Calculated properties

Formula & Symmetry & Theory & Remark & Maximum zone-center phonon frequency (no LO-TO splitting) [cm-1] \\
\hline
HgP$_2$ & #194 & MACE-MPA-0 (machine-learned potential) & without LO-TO splitting & 389 \\
HfZr5N5 & C2/m & DFT (PBEsol) & without LO-TO splitting & 546 \\
TiMo$_2$ & #139 & DFT (PBEsol) & without LO-TO splitting & 264 \\
PtS2Cl2 & C2/m & rVV10 & without LO-TO splitting & 415 \\
RbMgBi & #129 & DFT (PBEsol) & without LO-TO splitting & 241 \\
Sc$_5$RhGa$_4$ & #123 & PET-OMat-S (machine-learned potential) & without LO-TO splitting & 265 \\
TiCoAl$_2$ & #160 & MACE-MPA-0 (machine-learned potential) & without LO-TO splitting & 267 \\
ScTiNi & #189 & DFT (PBEsol) & without LO-TO splitting & 290 \\
V$_2$WMo$_2$ & #166 & DFT (PBEsol) & without LO-TO splitting & 281 \\
K$_2$SbBr$_5$ & #5 & PET-OMAD-S (machine-learned potential) & without LO-TO splitting & 160 \\
Hf$_3$RhS$_6$ & #148 & DFT (PBEsol) & without LO-TO splitting & 370 \\
Ag7Al3 & P-1 & PET-MAD-S 1.6 (machine-learned potential) & without LO-TO splitting & 233 \\
La2Ni3Si2 & C2/m & PET-OMat-S (machine-learned potential) & without LO-TO splitting & 363 \\
Mn$_2$Fe$_5$Co & #187 & MEAM (force field) & without LO-TO splitting & 291 \\
Cd$_4$HgSeTe$_4$ & #44 & PET-MAD-S 1.6+D3(BJ) (machine-learned potential) & without LO-TO splitting & 181 \\
Ca3PdGa3Ge2 & P-62m & DFT (PBEsol) & without LO-TO splitting & 245 \\
Ba$_2$SeH$_2$ & #164 & PET-OMat-S (machine-learned potential) & without LO-TO splitting & 722 \\
LaZrPd$_2$Sb$_2$ & #164 & DFT (PBEsol) & without LO-TO splitting & 183 \\
FePd$_6$Au$_5$ & #65 & EAM (force field) & without LO-TO splitting & 190 \\
Ti$_4$NbCN$_4$ & #139 & PET-OMAD-S (machine-learned potential) & without LO-TO splitting & 681 \\
Li$_2$PdBr$_6$ & #162 & DFT-LDA & without LO-TO splitting & 303 \\
Mg$_3$RhCu$_2$ & #164 & DFT (PBEsol) & without LO-TO splitting & 297 \\
RhNi$_4$Cu$_4$ & #139 & DFT (PBEsol) & without LO-TO splitting & 262 \\
Al2Au2Dy & #129 & PET-OMat-S (machine-learned potential) & without LO-TO splitting & 342 \\